Simulation summary

Al₂MnV (space group F4̄3m)
functional: MACE-MPA-0 (machine-learned potential)
remark: without LO-TO splitting
highest zone-center phonon frequency: 395 cm⁻¹

ordered GeS₀.₂Se₀.₄Te₀.₄ (space group R3̄m)
functional: PET-OMat-S (machine-learned potential)
remark: without LO-TO splitting
highest zone-center phonon frequency: 212 cm⁻¹